DFT results

Task: estimate the DFT (LDA) result for the (11-20) surface of wurtzite InN [P63mc] (3.5 Å film).
Answer: ionization potential (IP) 5.70 eV

Q: What does hybrid DFT (HSE06) give for a sheet of Mo4SeS3Te4 (remark: doubtful)?
A: The ionization potential (IP) is 4.88 eV.

Q: What does DFT (PBEsol) give for a freestanding sheet of WMoS2Se2 [Cm, #8] (5 ML)?
A: The ionization potential (IP) is 5.06 eV.

Task: estimate the r2SCAN+D3(BJ) result for a sheet of BiSbTe3 [C2/m] (1 layer).
Answer: ionization potential (IP) 5.26 eV